Calculated properties

According to DFT-PBEsol, LuPtBi intermetallic (#215) has a formation energy of -0.7 eV/atom.
At the DFT-PBEsol level, iron manganese carbide (FeMn7C2) (#123) (remark: doubtful: it includes the strain energy of another functional's geometry) shows a formation energy of 0.0 eV/atom.
At the DFT-PBE level, MnPdNi6 intermetallic (#123) shows a formation energy of 0.0 eV/atom.
According to DFT (LDA), vanadium tin hafnium selenide (VSnHfSe6) (#156) (remark: doubtful: it includes the strain energy of another functional's geometry) has a formation energy of -0.7 eV/atom.
According to DFT (LDA), sodium copper oxide (Na4CuO3) (#9) has a formation energy of -1.2 eV/atom.
At the SCAN level, hexagonal GaP (remark: doubtful: it includes the strain energy of another functional's geometry) shows a formation energy of -0.4 eV/atom. Experiment gives GaP (F-43m) a formation enthalpy of -24 kcal/mol (298 K).
According to SevenNet-l3i5+D3(BJ) (machine-learned potential), tin platinum sulfide (SnPt2S6) (#162) has a formation energy of -0.5 eV/atom.
According to DFT-PBE, CoPtNi2 intermetallic (#47) has a formation energy of 0.0 eV/atom.
According to MACE-MPA-0+D3(BJ) (machine-learned potential), hafnium zirconium titanium sulfide (HfZrTi2S8) (#6) has a formation energy of -1.5 eV/atom.
According to DFT-r2SCAN, cobalt palladium silicide (Co2PdSi6) (#164) has a formation energy of -0.3 eV/atom.
At the WC level, La2FeAlO6 (P4/mmm) (remark: doubtful: it includes the strain energy of another functional's geometry) shows a formation energy of -3.1 eV/atom.
According to DFT (LDA), A15 Mo3Al (Pm-3n) has a formation energy of -0.3 eV/atom.
According to LAK, SiGe3 (P63mc) (remark: doubtful: it includes the strain energy of another functional's geometry) has a formation energy of 0.0 eV/atom.
At the DFT-PBEsol level, GaIn6N2As5 (#160) shows a formation energy of 0.0 eV/atom.
At the MACE-MPA-0 (machine-learned potential) level, iridium silicide (Ir2Si) (#194) shows a formation energy of -0.3 eV/atom.
According to MACE-MPA-0 (machine-learned potential), Li2TaNbO6 (C2) has a formation energy of -2.7 eV/atom.